Computed values

According to DFT-HSE06, luzonite-type In₃GaAs₄(110) (P4̄3m, no. 215) (outermost layer InGaAs₂, subsurface As, from the bulk band edges) has an E_vac − E_CBM of 4.7 eV.
At the r2SCAN+rVV10 level, the (110) surface of K2PdAs2 (Cmcm) (ending in K over As, from the bulk band edges) shows an E_vac − E_CBM of 1.2 eV.
At the DFT-r2SCAN level, trigonal barium indium gallium fluoride BaInGaF₆(112̄2) (P3m1, no. 156) (outermost layer a half-occupied layer of F, subsurface InF, from the bulk band edges) shows an E_vac − E_CBM of 1.6 eV.
According to DFT-HSE06, monoclinic vanadium fluoride VF₄(311̄) (P2₁/c, no. 14) (outermost layer F (out of V₂F₂), subsurface 2 F, F, V₂F (out of V₂F₂) and F, from the bulk band edges) has an E_vac − E_CBM of 6.4 eV.
According to r2SCAN+U, monoclinic sodium manganese zirconium fluoride NaMnZr₂F₁₁(100) (C2/m, no. 12) (outermost layer a half-occupied layer of F, subsurface F, from the bulk band edges) has an E_vac − E_CBM of 3.4 eV.
According to DFT-r2SCAN, rhombohedral barium gadolinium oxide Ba₃Gd₄O₉(0001) (R32, no. 155) (outermost layer Gd, subsurface 3 O, from the bulk band edges) has an E_vac − E_CBM of -1.4 eV.
According to DFT-r2SCAN, triclinic As2 Ge1 O7(010) (P1̄, no. 2) (outermost layer a half-occupied layer of Ge, subsurface O, from the bulk band edges) has an E_vac − E_CBM of 5.6 eV.
According to DFT-r2SCAN, orthorhombic manganese platinum oxide MnPt₃O₆(100) (Cmmm, no. 65) (outermost layer a half-occupied layer of Pt, subsurface 2 O, from the bulk band edges) has an E_vac − E_CBM of 5.2 eV.